DFT results

compound; symmetry; system; method; remark; result
Cu9Ag; Cmmm, #65; -; EAM (force field); -; average volume per atom 12.4 A^3/atom
Sn2GeSi2; P1; -; PBEsol; -; "calculated widest DOS gap near the Fermi level EF 0.203 eV; calculated energy of the lowest unoccupied state relative to the highest occupied state 0.203 eV"
CuAu5Mg4; P4/mmm, #123; Cd_Mg center (8-fold site), 1 of 16 replaced; PBEsol; -; substitution energy E_sub 0.75 eV
In3Al2GaP3Sb3; Pmm2, #25; -; PBEsol; -; formation energy from the elements -0.19 eV/atom
AlCo2Mo; P4/mmm, #123; (1 1 0)-oriented surface, t_film = 7.6 Å; LDA; doubtful: it includes the strain energy of another functional's geometry; surface energy σ 3.13 J m-2
Ga2PtRhCa; P4/nmm, #129; (1 0 0)-oriented surface, t_film = 8.5 Å; vdW-DF-cx; doubtful: it includes the strain energy of another functional's geometry; surface energy σ 1.44 J m-2
VOF2; Imm2; -; r2SCAN; -; total magnetic moment per atom 0.25 μB per atom
GaAuZr; F-43m, #216; -; N12; -; average volume per atom 20.1 A^3/atom
Bi2PoSe2; R3m, #160; -; HSE06+D3(BJ); doubtful: it includes the strain energy of another functional's geometry; formation energy from the elements -0.34 eV/atom
CuFeZr3; C2/m, #12; (1 0 0)-oriented surface, t_film = 15.7 Å; optPBE-vdW; -; DOS within ~0.2 eV of EF 1.035 states/eV per atom
Al8Rh2Eu2Si3Ge; I4mm, #107; -; PBEsol; -; formation energy from the elements -0.62 eV/atom
Ni4PtFeMn2; Cmmm, #65; -; MACE-MPA-0 (machine-learned potential); doubtful: it relaxed to a cell whose proportions differ from the given one's by over 8%; formation energy from the elements -0.09 eV/atom
wurtzite-stannite HgCu2GeS4; Pmn2_1, #31; Se_S center (site 2 of 3), 1 of 16 replaced; r2SCAN; -; "lattice parameter a 7.731 Å; length of lattice vector b 6.556 Å; c-axis lattice parameter 6.343 Å; average bond length at the dopant site (4 nearest neighbors) 2.460 Å; relative change in volume per atom 0.961 %"
CaLaPdAu; F-43m; (110) surface, 10.2 Å film; r2SCAN; -; calculated E_gap 0.00 eV
Cs2TeI4; I4/mmm; Sb substituting for Te, 1 in 4; HSE06; doubtful: it includes the strain energy of another functional's geometry; substitution energy E_sub 0.04 eV
Cs3TeO4F; P-43m, #215; V_Te^× center, 36-atom supercell; PBEsol; -; "total spin magnetic moment of the cell 6 μB; maximum site-projected spin moment 1.379 μB"
W2ReS4Se2; Cm; sheet, 1 layer; HSE06+D3(BJ); -; calculated E_gap 0.00 eV
Na4GaI5; C2/m; (100) surface, 6.6 Å film; r2SCAN; -; EA 2.21 eV
Ni2AuCu8; C2/m; (001) surface, 11.0 Å film; vdW-DF3-opt1; -; vacuum work function 4.74 eV
Sc5SbSe5; C2/m; -; MACE-MPA-0 (machine-learned potential); -; K0 58 GPa
InScY6N8; P2/m, #10; P_N center (site 3 of 4), 1 of 16 replaced; DD-PBE0; -; "calculated widest DOS gap near the Fermi level EF 1.177 eV; calculated energy of the lowest unoccupied state relative to the highest occupied state 1.177 eV"
TiNa2TeO6; R-3, #148; (11-20)-oriented surface, t_film = 8.1 Å; N12; -; IP 6.50 eV
SnHf4Se8Te2; P3m1, #156; Sb_Te center (site 1 of 2), 1 of 6 replaced; r2SCAN; -; DOS within ~0.4 eV of EF 0.133 states/eV per atom
cotunnite HfO2; Pnma, #62; Cu_Hf center, 1 of 16 replaced; PBEsol; -; substitution energy E_sub 11.41 eV